Compound  Case  Functional  Remark  Result
bare Cu(111)  reaction C5H9O2* → C4H9* + CO2 at a full inhibitor layer of pivalic acid (bound by tBuCOOH → C5H9O2* + ½ H2; 3.4 per nm²), 1.48 nm² cell  transition-state theory on rev-vdW-DF2//r2SCAN+rVV10  r2SCAN+rVV10 missed its lab check on layers' densities and losses; with estimated vibrations  Arrhenius activation energy for the forward reaction (250 °C) 2.73 eV; log10 k_fwd (k_fwd in s⁻¹) at 250 °C -13.2
amorphous HfO2 with 6.7 OH per nm²  reaction C6H6O3P* + H* → C6H6 + HO3P* at a full inhibitor layer of phenylphosphonic acid (bound by PhPO3H2 + OH* → PC6H5O3* + H* + H2O; 3.3 per nm²), 1.19 nm² cell  transition-state theory on ωB97M-V//r2SCAN+rVV10  r2SCAN+rVV10 missed its lab check on layers' densities and losses; one patch of a glass that a learned potential made  Arrhenius activation energy for the forward reaction (250 °C) 2.70 eV; log10 k_fwd (k_fwd in s⁻¹) at 250 °C -12.9
clean TiN(100) surface  reaction C12H28NSi* → CH3* + C11H25NSi* at a full inhibitor layer of (dimethylamino)dimethyl(octyl)silane (bound by SiMe2(nOct)(NMe2) → SiC12H28N* + ½ H2; 1.1 per nm²), 1.78 nm² cell  transition-state theory on r2SCAN+rVV10  this method missed its lab check on layers' densities and losses; a higher saddle may lie on the way; the saddle may be that of another motion; with estimated vibrations  Arrhenius activation energy for the forward reaction (250 °C) 1.89 eV; log10 of the forward pre-exponential factor (in s⁻¹) at 250 °C 13.0; log10 k_fwd (k_fwd in s⁻¹) at 250 °C -5.2; log10 of the one-way (forward) rate per site in s⁻¹ at 250 °C, with no reverse reaction -5.2
clean Pt(111)  reaction C2H3O2* → CH3* + CO2 at a full inhibitor layer of acetic acid (bound by AcOH → C2H3O2* + ½ H2; 7.2 per nm²), 1.67 nm² cell  transition-state theory on rev-vdW-DF2//r2SCAN+rVV10  r2SCAN+rVV10 missed its lab check on layers' densities and losses; a higher saddle may lie on the way  Arrhenius activation energy for the forward reaction (250 °C) 2.37 eV; log10 k_fwd (k_fwd in s⁻¹) at 250 °C -9.4; log10(k_rev/s⁻¹) at 250 °C -10.0
clean W(110)  reaction C8H20NSi* → CH2* + C7H18NSi* at a full inhibitor layer of butyl(dimethylamino)dimethylsilane (bound by SiMe2(nBu)(NMe2) → SiC8H20N* + ½ H2; 2.0 per nm²), 1.48 nm² cell  transition-state theory on rev-vdW-DF2//r2SCAN+rVV10  r2SCAN+rVV10 missed its lab check on layers' densities and losses; with estimated vibrations  Arrhenius activation energy for the forward reaction (250 °C) 0.14 eV; log10 k_fwd (k_fwd in s⁻¹) at 250 °C 11.5; log10 of the one-way (forward) rate per site in s⁻¹ at 250 °C, with no reverse reaction 11.4